Pt(MeCp)Me3 adsorbed on bare β-Ga2O3(010), coverage 0.73 × 10¹⁴ cm⁻², molecular state by RPBE-D3//r2SCAN+rVV10 (remark: not checked against measurements; partly dissociated, with a bond stretched by over 18%; the surface is metastable, as it has a lower form) → adsorption energy E_ads (negative = exothermic) -1.39 eV
otherwise H-covered Si(110), band of the bend of SiH bonded to three Si (6 modes per cell) at the reacting site after the step SiH2Cl2(g) → SiHCl2* + H* (at two bonded surface atoms (bare Si and bare Si)), 1.3 nm² cell by GGA-PBEsol (remark: the product may have lower forms) → intensity-weighted harmonic frequency ΣI_iω_i/ΣI_i 591 1/cm